We ran the study of a defect (r²SCAN, against HSE06's band edges, with one trapped carrier's self-interaction removed) on P_S in tetragonal K2PdSi5S12 (P4/nbm, No. 125) and found that its defect's formation energy in mid-gap, under the growth that favours it is 1.61 eV and its peak energy of the acceptor's emission is 1.65 eV.